First-principles data

α-quartz SiO2(10-10) with 7.6 vicinal silanols per nm², band of the antisymmetric Si-C stretch of CH3 bonded to Si (mixed with the rock of CH3 bonded to Si; one mode per cell) at the reacting site after the step O-H* + SiMe3(NMe2) → O-SiMe3* + HNMe2, 1.3 nm² cell; rev-vdW-DF2 (remark: the product may have lower forms); mean bond distance of the stretching bonds 1.865 Å